Task: estimate the r2SCAN+rVV10 result for a shorted capacitor of wurtzite Zn0.67Mg0.33O (0001) between W(110) electrodes (8 cation planes thick, ordered alloy with zigzag chains of the rarer cation, bcc W strained to fit the film, single domain) (remark: not checked against measurements; the electrode is strained by up to 5.7%; an interface reacted).
Answer: out-of-plane strain at the film center relative to bulk with the same in-plane lattice parameters 0.2 %

Task: estimate the r2SCAN+rVV10 result for a short-circuited Au(001)/KNbO₃(001)/Au(001) capacitor with a tetragonal P4mm film (16 cation planes from NbO₂ at the bottom to KO at the top, Au (fcc) strained to the film's in-plane cell, sharp-interface monodomain model, P directed bottom to top after flipping spontaneously) (remark: not checked against measurements).
Answer: out-of-plane strain at the film center relative to bulk with the same in-plane lattice parameters 0.9 % and bulk ⟨Δz⟩ (mean out-of-plane polar cation–anion offset) 0.14 Å